- near-interface O interstitial in SiO2/Si(111), 0.7 Å into Si, measured from interface 2, 2 Si bonds (q = 0), 2 Si bonds (q = -2): r²SCAN (remark: one site in one model; one charge is only metastable; its rebonding leaves an atom further out short of a bond; its depth differs with its charge; the same calculation in HSE06 missed its lab check) defect level (-1/-2) above E_V of silicon 1.09 eV